Task: estimate the r2SCAN result for AuCuIn2Te4 (I-42m) (on the lattice of AgCuIn2Te4) (remark: without LO-TO splitting).
Answer: highest zone-center phonon frequency 170 cm⁻¹

Task: estimate the PBEsol result for In2Si2S3O3 (P1) (uniaxial [001] strain of -2%).
Answer: lowest optical phonon at the zone centre (negative if imaginary) 57.89 cm⁻¹